Simulation summary

1. gas-phase ion-pair formation e⁻ + MoCp2F2 → MoCpF2⁺ + Cp⁻ + e⁻: B2GP-PLYP-D3(BJ)//ωB97X-D3(BJ) (remark: not checked against measurements; a ground state's spin is unsure) thermochemical threshold energy at 0 K 8.10 eV
2. Br-atom loss on electron ionization of gaseous GaFBr (products: GaF⁺ + Br + 2 e⁻): ωB97M-V//ωB97X-D3(BJ) (remark: not checked against measurements) thermochemical threshold energy at 0 K 11.82 eV
3. gas-phase dissociative electron attachment e⁻ + AsCl2(NEt2) → AsCl(NEt2) + Cl⁻: r²SCAN-D4//ωB97X-D3(BJ) (remark: not checked against measurements) thermochemical threshold energy at 0 K -0.27 eV
4. the gas-phase ion-pair formation e⁻ + CdH → Cd⁺ + H⁻ + e⁻: ωB97M-V//ωB97X-D3(BJ) (remark: not checked against measurements) thermochemical threshold energy at 0 K 8.85 eV
5. gas-phase electron-impact dissociative ionization ClF4 + e⁻ → F⁺ + ClF3 + 2e⁻: CCSD(T)//ωB97X-D3(BJ) (remark: not checked against measurements) thermochemical threshold energy at 0 K 17.75 eV
6. gas-phase dissociative attachment (e + BH2(NCO) → NCO⁻ + BH2): PBE0-D3(BJ)//ωB97X-D3(BJ) (remark: not checked against measurements) thermochemical threshold energy at 0 K 2.46 eV
7. gas-phase ion-pair formation e⁻ + AlMe2(NCO) → AlMe(NCO)⁺ + CH3⁻ + e⁻: CCSD(T)//ωB97X-D3(BJ) (remark: not checked against measurements) thermochemical threshold energy at 0 K 10.37 eV
8. the gas-phase dissociative ionization e⁻ + SiCl2Br2 → SiClBr2 + Cl⁺ + 2 e⁻: ωB97M-V//ωB97X-D3(BJ) (remark: not checked against measurements) thermochemical threshold energy at 0 K 17.61 eV
9. electron-impact dissociative attachment of CrO2Cl(NH2) gas forming CrOCl(NH2) and O⁻: PBE0-D3(BJ)//ωB97X-D3(BJ) (remark: not checked against measurements; the double hybrid and the other functionals disagree) thermochemical threshold energy at 0 K 2.71 eV
10. F-atom loss on electron ionization of gaseous GaHF2 (products: GaHF⁺ + F + 2 e⁻): ωB97M-V//ωB97X-D3(BJ) (remark: not checked against measurements) thermochemical threshold energy at 0 K 13.32 eV
11. the gas-phase dissociative electron attachment e⁻ + Ir(NMe2)3 → Ir(NMe2)2⁻ + NMe2: PBE0-D3(BJ)//ωB97X-D3(BJ) (remark: not checked against measurements) thermochemical threshold energy at 0 K 1.95 eV
12. gas-phase dissociative ionization e⁻ + GeMe(OMe)3 → GeMe(OMe)2 + OCH3⁺ (rearranged) + 2 e⁻: ωB97M-V//ωB97X-D3(BJ) (remark: not checked against measurements) thermochemical threshold energy at 0 K 11.09 eV